First-principles data

Calculations on Tb2Ni3Si5 [Ibam] with r²SCAN yield an intensity reflection coefficient at 450 nm of 48 %, an intensity reflection coefficient at 550 nm of 48 %, an intensity reflection coefficient at 633 nm of 49 % and an intensity reflection coefficient at 650 nm of 49 %.

Calculations on CoIr<sub>2</sub>Ga<sub>4</sub> [No. 166] with r²SCAN yield an intensity reflection coefficient at 450 nm of 49 %, an intensity reflection coefficient at 550 nm of 52 %, an intensity reflection coefficient at 633 nm of 56 % and an intensity reflection coefficient at 650 nm of 58 %.

Calculations on Y<sub>3</sub>Pd<sub>8</sub>Zn [No. 160] with r²SCAN yield an intensity reflection coefficient at 450 nm of 56 %, an intensity reflection coefficient at 550 nm of 58 %, an intensity reflection coefficient at 633 nm of 53 % and an intensity reflection coefficient at 650 nm of 52 %.

With r²SCAN, we obtain for U2ReSi3 [P63/mmc] an intensity reflection coefficient at 450 nm of 51 %, an intensity reflection coefficient at 550 nm of 54 %, an intensity reflection coefficient at 633 nm of 55 % and an intensity reflection coefficient at 650 nm of 56 %.

With r²SCAN, we obtain for Zr<sub>2</sub>Ag<sub>3</sub>Au<sub>2</sub> [No. 65] an intensity reflection coefficient at 450 nm of 54 %, an intensity reflection coefficient at 550 nm of 58 %, an intensity reflection coefficient at 633 nm of 62 % and an intensity reflection coefficient at 650 nm of 64 %.

With r²SCAN, we obtain for NpNiSi3 [I4mm] an intensity reflection coefficient at 450 nm of 53 %, an intensity reflection coefficient at 550 nm of 53 %, an intensity reflection coefficient at 633 nm of 54 % and an intensity reflection coefficient at 650 nm of 53 %.

Calculations on Pt2PdGe [Fmmm] with r²SCAN yield an intensity reflection coefficient at 450 nm of 58 %, an intensity reflection coefficient at 550 nm of 60 %, an intensity reflection coefficient at 633 nm of 62 % and an intensity reflection coefficient at 650 nm of 62 %.

Calculations on Ca<sub>2</sub>Pt<sub>3</sub> [No. 64] with r²SCAN yield an intensity reflection coefficient at 450 nm of 47 %, an intensity reflection coefficient at 550 nm of 47 %, an intensity reflection coefficient at 633 nm of 46 % and an intensity reflection coefficient at 650 nm of 47 %.

Calculations on La<sub>6</sub>SbP<sub>2</sub>Te<sub>3</sub> [No. 12] with r2SCAN+rVV10 yield an intensity reflection coefficient at 450 nm of 31 %, an intensity reflection coefficient at 550 nm of 28 %, an intensity reflection coefficient at 633 nm of 24 % and an intensity reflection coefficient at 650 nm of 23 %.

With r²SCAN, we obtain for SrP<sub>5</sub> [No. 11] an intensity reflection coefficient at 450 nm of 31 %, an intensity reflection coefficient at 550 nm of 29 %, an intensity reflection coefficient at 633 nm of 26 % and an intensity reflection coefficient at 650 nm of 26 %.

With r²SCAN, we obtain for BaAu<sub>12</sub>Ga<sub>6</sub> [No. 166] an intensity reflection coefficient at 450 nm of 66 %, an intensity reflection coefficient at 550 nm of 72 %, an intensity reflection coefficient at 633 nm of 75 % and an intensity reflection coefficient at 650 nm of 75 %.

With r²SCAN, we obtain for Y<sub>5</sub>NiS<sub>4</sub> [No. 12] an intensity reflection coefficient at 450 nm of 26 %, an intensity reflection coefficient at 550 nm of 35 %, an intensity reflection coefficient at 633 nm of 45 % and an intensity reflection coefficient at 650 nm of 46 %.

Calculations on Zn<sub>5</sub>Ga [No. 65] with r²SCAN yield an intensity reflection coefficient at 450 nm of 81 %, an intensity reflection coefficient at 550 nm of 81 %, an intensity reflection coefficient at 633 nm of 93 % and an intensity reflection coefficient at 650 nm of 94 %.

With r²SCAN, we obtain for Sc<sub>4</sub>Zn<sub>2</sub>Al<sub>5</sub> [No. 10] an intensity reflection coefficient at 450 nm of 52 %, an intensity reflection coefficient at 550 nm of 50 %, an intensity reflection coefficient at 633 nm of 52 % and an intensity reflection coefficient at 650 nm of 52 %.

With r²SCAN, we obtain for V<sub>2</sub>CrFe [No. 123] an intensity reflection coefficient at 450 nm of 56 %, an intensity reflection coefficient at 550 nm of 54 %, an intensity reflection coefficient at 633 nm of 53 % and an intensity reflection coefficient at 650 nm of 53 %.

With r2SCAN+rVV10, we obtain for La<sub>2</sub>PdPtSb<sub>2</sub> [No. 156] an intensity reflection coefficient at 450 nm of 42 %, an intensity reflection coefficient at 550 nm of 44 %, an intensity reflection coefficient at 633 nm of 54 % and an intensity reflection coefficient at 650 nm of 55 %.

Calculations on YRh<sub>12</sub>B<sub>6</sub> [No. 166] with r²SCAN yield an intensity reflection coefficient at 450 nm of 57 %, an intensity reflection coefficient at 550 nm of 59 %, an intensity reflection coefficient at 633 nm of 61 % and an intensity reflection coefficient at 650 nm of 61 %.

Calculations on Y<sub>2</sub>FeB<sub>10</sub> [No. 55] with r²SCAN yield an intensity reflection coefficient at 450 nm of 40 %, an intensity reflection coefficient at 550 nm of 39 %, an intensity reflection coefficient at 633 nm of 39 % and an intensity reflection coefficient at 650 nm of 38 %.

With r²SCAN, we obtain for TaRuRhCu [No. 216] an intensity reflection coefficient at 450 nm of 57 %, an intensity reflection coefficient at 550 nm of 52 %, an intensity reflection coefficient at 633 nm of 50 % and an intensity reflection coefficient at 650 nm of 53 %.

Calculations on Mg12ZnGa3 [P4/mmm] with r²SCAN yield an intensity reflection coefficient at 450 nm of 81 %, an intensity reflection coefficient at 550 nm of 81 %, an intensity reflection coefficient at 633 nm of 84 % and an intensity reflection coefficient at 650 nm of 84 %.

With r²SCAN, we obtain for BaAg<sub>2</sub>Au [No. 160] an intensity reflection coefficient at 450 nm of 45 %, an intensity reflection coefficient at 550 nm of 56 %, an intensity reflection coefficient at 633 nm of 59 % and an intensity reflection coefficient at 650 nm of 60 %.

Calculations on Sn<sub>4</sub>As<sub>2</sub>P [No. 121] with r2SCAN+rVV10 yield an intensity reflection coefficient at 450 nm of 49 %, an intensity reflection coefficient at 550 nm of 45 %, an intensity reflection coefficient at 633 nm of 50 % and an intensity reflection coefficient at 650 nm of 51 %.

Calculations on RuZn<sub>2</sub> [No. 141] with r²SCAN yield an intensity reflection coefficient at 450 nm of 50 %, an intensity reflection coefficient at 550 nm of 46 %, an intensity reflection coefficient at 633 nm of 46 % and an intensity reflection coefficient at 650 nm of 46 %.

Calculations on Ba3Ca2As4 [C2/m] with r2SCAN+rVV10 yield an intensity reflection coefficient at 450 nm of 36 %, an intensity reflection coefficient at 550 nm of 35 %, an intensity reflection coefficient at 633 nm of 33 % and an intensity reflection coefficient at 650 nm of 32 %.

Calculations on PdInTe [No. 216] with r²SCAN yield an intensity reflection coefficient at 450 nm of 55 %, an intensity reflection coefficient at 550 nm of 53 %, an intensity reflection coefficient at 633 nm of 45 % and an intensity reflection coefficient at 650 nm of 43 %.

Calculations on CuTeSe<sub>2</sub> [No. 8] with r2SCAN+rVV10 yield an intensity reflection coefficient at 450 nm of 43 %, an intensity reflection coefficient at 550 nm of 43 %, an intensity reflection coefficient at 633 nm of 44 % and an intensity reflection coefficient at 650 nm of 45 %.

With r²SCAN, we obtain for BaCaPd<sub>4</sub> [No. 216] an intensity reflection coefficient at 450 nm of 42 %, an intensity reflection coefficient at 550 nm of 60 %, an intensity reflection coefficient at 633 nm of 56 % and an intensity reflection coefficient at 650 nm of 54 %.

With r²SCAN, we obtain for Mg<sub>4</sub>In<sub>15</sub>Ga [No. 123] an intensity reflection coefficient at 450 nm of 90 %, an intensity reflection coefficient at 550 nm of 91 %, an intensity reflection coefficient at 633 nm of 91 % and an intensity reflection coefficient at 650 nm of 91 %.

Calculations on ScZnAlSn [No. 47] with r²SCAN yield an intensity reflection coefficient at 450 nm of 64 %, an intensity reflection coefficient at 550 nm of 64 %, an intensity reflection coefficient at 633 nm of 62 % and an intensity reflection coefficient at 650 nm of 61 %.

Calculations on MgZr<sub>3</sub>N [No. 221] with r²SCAN yield an intensity reflection coefficient at 450 nm of 50 %, an intensity reflection coefficient at 550 nm of 49 %, an intensity reflection coefficient at 633 nm of 49 % and an intensity reflection coefficient at 650 nm of 51 %.

With r²SCAN, we obtain for LaPt<sub>4</sub>Zn<sub>2</sub>Al [No. 166] an intensity reflection coefficient at 450 nm of 51 %, an intensity reflection coefficient at 550 nm of 64 %, an intensity reflection coefficient at 633 nm of 66 % and an intensity reflection coefficient at 650 nm of 66 %.

With r²SCAN, we obtain for La<sub>6</sub>CoRh [No. 148] an intensity reflection coefficient at 450 nm of 57 %, an intensity reflection coefficient at 550 nm of 58 %, an intensity reflection coefficient at 633 nm of 60 % and an intensity reflection coefficient at 650 nm of 61 %.